We ran PBEsol on tetragonal CeO2 (I41/amd) (remark: doubtful: it includes the strain energy of another functional's geometry) and found that its E_f is -3.3 eV atom⁻¹. When CeO2 (Fm-3m) is measured, the formation enthalpy is -1088.7 kJ/mol, or -3.7612 eV/atom (298 K). When a Bi substitutional on Ge (site 2 of 3) in rhombohedral GeSi3 (R3) (1 of 6 replaced) is calculated with PBE, the calculated largest energy gap near the Fermi level is 0.209 eV and the calculated energy gap between occupied and unoccupied states is 0.000 eV. When a 2D form of Al2TeSe is calculated with HSE06+D3(BJ) (remark: doubtful), the VBM depth below vacuum is 5.6 eV. When the (100) surface of WMo (Cmmm) (11.1 Å film) is calculated with PBE, the WF is 4.0 eV.